1. InAl3P4 in P-43m, Pb at the In position, an ordered alloy: HSE06 distance from the Pb atom to its nearest neighbour, P (charge -1) 2.73 Å, displacement of the Pb atom from the lattice site (charge -1) 0.03 Å